First-principles data

1. In4Te3 (R-3m), (10-11) surface, 11.1 Å film: DFT-PBEsol mean NN distance 2.985 Å, geometric slab thickness excluding atomic radii 10.10 Å, min. internuclear distance 2.898 Å
2. NiCuIn (P3m1), (11-20) surface, 4.2 Å film: DFT-PBE mean NN distance 2.574 Å, geometric slab thickness excluding atomic radii 3.035 Å, min. internuclear distance 2.555 Å